DFT results

Crystal; Functional; Remark; Result
single Au atom adsorbed at an A-type, square-microfaceted step of Cu(111); transition-state theory on PBEsol with r2SCAN+rVV10's prefactor; "the same calculation in r2SCAN+rVV10 missed its lab check on barriers; the prefactor is assumed, and may be tenfold off"; "rate per path of descending the step by exchange (25 °C) 2.1e+06 s⁻¹; rate per path of descending the step by exchange (100 °C) 3e+07 s⁻¹; rate per path of descending the step by exchange (250 °C) 6.2e+08 s⁻¹; rate per path of descending the step by exchange (400 °C) 3.3e+09 s⁻¹"
Ir/Rh(111) (single adatom, B step, triangular microfacet); transition-state theory on PBEsol; "the same calculation in r2SCAN+rVV10 missed its lab check on barriers; the adatom is metastable, as it's lower once it enters or rearranges the surface; the prefactor is assumed, and may be tenfold off"; rate per path of descending the step by exchange (25 °C) 7.1e+10 s⁻¹